| Compound | Space group | Theory | ΔHf [eV per atom] |
|---|---|---|---|
| Cs3Hg2F7 | I4/mmm | r²SCAN | -2.33 |
| ScInP2S6 | P21 | HSE06+D3 | -0.78 |
| Pd6Tl2H | Fm-3m | r²SCAN | -0.25 |
| BaSrTi2O6 | I4mm | r²SCAN | -3.42 |